TaW3Mo8 (space group Immm) by r2SCAN → lattice parameter a 4.477 Å, lattice parameter b 8.950 Å, c lattice constant 9.502 Å, calculated density 13.08 g cm⁻³, mean nearest-neighbor separation 2.724 Å, closest atom–atom distance 2.711 Å
2H-WTe2, Ti incorporated on the W sublattice, 25% Ti by PBE0 (remark: doubtful) → computed energy separation between the highest filled and lowest empty states 0.000 eV